Calculated properties

Crystal & Space group & Case & Functional & Surface energy [J/m^2] \\
\hline
Au$_{2}$ZnAl$_{2}$ & P-3m1, trigonal & (11-20) surface plane & r²SCAN & 1.00 \\
Cu$_{2}$CdO$_{4}$ & I4$_{1}$/a, tetragonal & (211) surface plane & r2SCAN+U+rVV10 & 1.55 \\
La$_{3}$Au$_{3}$Bi$_{4}$ & I-43d, cubic & (100) surface plane & r²SCAN & 0.88 \\
Sc2Pd3Ga & P-3m1 & (10-13) surface & r²SCAN & 1.26 \\
Ti$_{3}$ON & R3c, rhombohedral & (10-11) surface plane & r²SCAN & 2.23 \\
Pd$_{5}$Cd$_{3}$ & I4/mmm, tetragonal & (101) surface plane & r2SCAN+rVV10 & 1.73 \\
disulfur dinitride & P2$_{1}$/c, monoclinic & (012) surface plane & r2SCAN+rVV10 & 0.19 \\
SrAg$_{2}$Se$_{2}$ & P-3m1, trigonal & (0001) surface plane & r2SCAN+rVV10 & 0.52 \\
V$_{3}$MoO$_{6}$ & R32, rhombohedral & (0001) surface plane & r²SCAN & 1.69 \\
MgB$_{2}$C$_{2}$ & Pnnm, orthorhombic & (010) surface plane & r²SCAN & 1.51 \\
BaCuTeF & P4/nmm, tetragonal & (110) surface plane & r²SCAN & 0.47 \\
Ag$_{2}$InAlSe$_{2}$S$_{2}$ & C2, monoclinic & (11-1) surface plane & r²SCAN & 0.39 \\
Ag$_{3}$SnTe$_{3}$ & P2$_{1}$/c, monoclinic & (100) surface plane & r2SCAN+rVV10 & 0.21 \\
Hf$_{3}$ZrO$_{8}$ & P1, triclinic & (-111) surface plane & r²SCAN & 1.43 \\
YSc$_{2}$Te$_{4}$ & C2/m, monoclinic & (20-1) surface plane & r2SCAN+rVV10 & 0.38 \\
BaCa2P2 & P-3m1 & (0001) surface & r²SCAN & 0.59 \\